Ti2Pt2GeSi (P-4m2) | r2SCAN (remark: doubtful) | electron effective mass: 0.58 m_e
tetragonal TaSbO$_{5}$ (I4mm), 5 GPa | HSE06@PBE | calculated smallest direct gap: 3.796 eV
GeSiO4 (C2221), +1% uniaxial strain along [001] | HSE06@PBE | calculated band gap: 6.3 eV
rhombohedral RhCo (R$\bar{3}$m) | LDA | density of states within about 0.2 eV of the Fermi level: 1.590 states/eV per atom | mean Fermi velocity: 3.717 10⁵ m/s | spin polarisation near the Fermi level: -0.65 % | largest spin moment on one atom: 1.288 μB
TiSi2O6 (C2), +2% uniaxial strain along [010] | PBEsol | volume: 15 Å³/atom
monoclinic PtPdAu$_{2}$ (P2/m), +1.5% strain along the [100] axis, no transverse cell relaxation | LDA (remark: doubtful: the average over energy may be far from the value at the Fermi level itself, and can even change the other way) | density of states within about 0.4 eV of the Fermi level: 0.640 states/eV per atom
orthorhombic Hf$_{2}$SnSiO$_{8}$ (Cmm2) | LDA | hole mass (harmonic mean over directions): 1.973 m_e
B2 MgAu | EAM (force field) (remark: without LO-TO splitting) | highest zone-center phonon: 255 cm-1